1. NiCoMn2Ge2 (No. 187), -0.5% equibiaxial strain in (0001): PBEsol net magnetization 0.9 μB per atom
2. TaFeBa2O6 (No. 123): LDA net magnetization 0.4 μB per atom
3. perovskite NiKF3, +1.5% equibiaxial strain in (001): PBEsol+U (remark: not the ground state) net magnetization 0.4 μB per atom
4. Ga3VBa2O8 (No. 4): r²SCAN net magnetization 0.1 μB per atom